Simulation summary

Calculations on the reaction Se-Se + HBr → Se-Br + H-Se of one molecule with one Se-Se bond in GeSe2 in the amorphous state (mean of representative bonds, n = 3) with r²SCAN on r²SCAN+rVV10 geometries (remark: barely checked against measurements; a learned potential made the glass; probably about 0.2 eV too low, to judge by coupled cluster on molecules; many such bonds gave no path; at some sites the attacked bond doesn't fully break; at some sites it includes a lasting rearrangement of the glass) yield a barrier height ΔE‡ relative to the infinitely separated molecule and glass of 1.42 eV.